1. monoclinic ZrO$_{2}$, N$_{O}$-Hf$_{Zr}$ associate, charge +2, spin 1/2, on the O site with 3 Zr at a mean 2.09 Å, about C1 symmetry, nucleus: Zr with 7 O at 2.03 to 2.29 Å, 3.12 Å from the atom with the most spin: hybrid DFT (HSE06) (remark: the isotropic part is numerically unsure by about 3 MHz; the isotropic part lacks core polarization) ⁹¹Zr isotropic hyperfine coupling constant -17.7 MHz
2. HfZrO$_{4}$ (hafnium zirconium oxide) (space group No. 7), N$_{O}$-Al$_{Zr}$ associate, polar orthorhombic phase, Hf and Zr in alternate (001) planes, charge +1, spin 1/2, on the O site with 1 Hf and 2 Zr at a mean 2.11 Å, about C1 symmetry, nucleus: Zr with 7 O at 2.09 to 2.31 Å, 3.13 Å from the atom with the most spin: r2SCAN on HSE06 geometries (remark: the isotropic part is numerically unsure by about 3 MHz; the isotropic part lacks core polarization; in a test radical the isotropic part was over 25% off the all-electron value) ⁹¹Zr isotropic hyperfine coupling constant -15.5 MHz